{"compound": "SrBiAsO6", "space_group": "P312", "system": "(0001) biaxial strain, ε = -2.4%", "method": "DFT-r2SCAN", "remark": "without LO-TO splitting", "maximum zone-center phonon frequency (no LO-TO splitting) [cm^-1]": 679}
{"compound": "Sr2BaBN3", "space_group": "P4/mmm", "method": "DFT-r2SCAN", "remark": "without LO-TO splitting", "maximum zone-center phonon frequency (no LO-TO splitting) [cm^-1]": 1678}